Within r²SCAN, Sc4N3S (space group C2/m) is found to have a resistivity at 300 K of 19 μΩ cm.
antiperovskite SnY3C was studied in r²SCAN, where its resistivity at 300 K equals 34 μΩ cm.
Measurements on TaC (fcc, Fm-3m) find a resistivity of 30 μΩ cm (pyrolytic deposit). Within GGA-PBEsol, TaC (space group P63/mmc) is found to have a resistivity at 300 K of 30 μΩ cm.
Ni2MgSi (space group Fm-3m, no. 225) was studied in r²SCAN, where its resistivity at 300 K equals 10 μΩ cm.